r2SCAN predicts that a-InGaZnO_x (In:Ga:Zn = 2:1:2) (remark: a learned potential made the glass) has a share of linked metal-oxygen polyhedra that share a corner of 79 %, a share of linked metal-oxygen polyhedra that share an edge of 20 % and a share of linked metal-oxygen polyhedra that share a face of 0 %.
r2SCAN gives a-InGaZnO_x (In:Ga:Zn = 1:3:2) (remark: a learned potential made the glass) a share of linked metal-oxygen polyhedra that share a corner of 86 %, a share of linked metal-oxygen polyhedra that share an edge of 14 % and a share of linked metal-oxygen polyhedra that share a face of 0 %.
r2SCAN predicts that a-InSnZnO_x (In:Sn:Zn = 4:1:1) (remark: a learned potential made the glass; not checked against measurements) has a share of linked metal-oxygen polyhedra that share a corner of 70 %, a share of linked metal-oxygen polyhedra that share an edge of 29 % and a share of linked metal-oxygen polyhedra that share a face of 1 %.
r2SCAN gives amorphous In-Ga-Zn oxide (In:Ga:Zn = 1:4:1) (remark: a learned potential made the glass) a share of linked metal-oxygen polyhedra that share a corner of 85 %, a share of linked metal-oxygen polyhedra that share an edge of 15 % and a share of linked metal-oxygen polyhedra that share a face of 0 %.
r2SCAN gives a-InWZnO_x (In:W:Zn = 3:1:2) (remark: a learned potential made the glass; not checked against measurements) a share of linked metal-oxygen polyhedra that share a corner of 77 %, a share of linked metal-oxygen polyhedra that share an edge of 23 % and a share of linked metal-oxygen polyhedra that share a face of 0 %.